Computed values

InGaZnO$_4$ in a low-density amorphous state at 5.53 g/cm³, O atom (bonded to 2 Ga and 1 Zn at 1.86 to 2.00 Å), defect-free quenched configuration #2
functional: HSE06 on r2SCAN geometries
remark: such values missed their lab check; a learned potential made the glass
quadrupole coupling C_Q of ¹⁷O: 4.34 MHz